Computed values

When PuURb2O6 [Fm-3m] is calculated with DFT (r2SCAN), the magnetic moment per atom is 0.40 Bohr magnetons per atom.